Calculations on Pnma IrSi(011) on a Pmn21 Ag3PSe4(110) substrate with r²SCAN+rVV10 yield a shortest distance across of 2.33 Å and an interface dipole of -0.149 eV.

Calculations on Cmce Ga(111) on Pa-3 CuS2(100) with r²SCAN+rVV10 yield a work of separation of 1.09 J/m², a shortest distance across of 2.30 Å and a contact potential of -1.05 eV.

Calculations on 4H-SiC covered by amorphous SnxSi1−xO2 (x = 0.8) with r²SCAN with hybrid band edges (remark: a learned potential made the glass; this method failed a lab check: barrier for electrons) yield an electron barrier of -1.33 eV.

With r²SCAN+rVV10, we obtain for Im-3m Fe(100) on a F-43m ZnSe(100) substrate, coincidence cell 2 a shortest distance across of 2.43 Å and an interface dipole of -2.17 eV.

With r²SCAN+rVV10 with HSE06 band edges, we obtain for a film of Pnma Ca3SiO(100) on Fm-3m Mg2Si(110), coincidence cell 2 a valence offset (film less substrate) of 0.864 eV and a conduction offset (film less substrate) of 0.880 eV.

With r²SCAN+rVV10 with HSE06 band edges, we obtain for Mo(110) on top of corundum-type Al2O3(11−20) an electron barrier of 3.07 eV.

With r²SCAN+rVV10 with HSE06 band edges, we obtain for Im-3m Nb(110) on top of P-421m BaTe3(100) (remark: this method failed a lab check: a barrier's change between two metals on one substrate) an electron barrier of 1.06 eV and a hole barrier of 0.318 eV.

With r²SCAN+rVV10 with HSE06 band edges, we obtain for P63/mcm Hf5Ge3(10-10) on top of F-43m CdTe(110) (remark: this method failed a lab check: a barrier's change between two metals on one substrate) an electron barrier of -0.0155 eV and a hole barrier of 1.31 eV.